Within ωB97M-V/SMD//B3LYP-D4, Si-Cl hydrolysis of Si(SiH₃)₃-Cl by H2O (halogen-etched Si cluster model, aqueous) (direct pathway with no adduct intermediate, in pure water, 6 extra water molecules treated explicitly) (remark: this method missed its lab check) is found to have an electronic energy of the reactant complex relative to the separated reactants of -32.5 kJ/mol, an electronic energy of the transition state relative to the separated reactants (Si-O forms, Si-Cl breaks and H transfer) of -17.8 kJ/mol and an electronic energy of the product complex relative to the separated reactants of -51.1 kJ/mol.